Calculated properties

1. Re (P6<sub>3</sub>/mmc, No. 194), substitutional Li solute on the Re site at the (0001) deformation fault (I2): DFT (r2SCAN) Bader charge on Li at the site closest to the fault plane 0.83 e, nearest-neighbour distance of Li at the site closest to the fault plane 2.734 angstrom, Bader charge of Li far from the fault 0.82 e, Li nearest-neighbour distance far from the fault plane 2.722 angstrom, ΔV<sub>rel</sub> at a site remote from the fault plane -2.1 Å³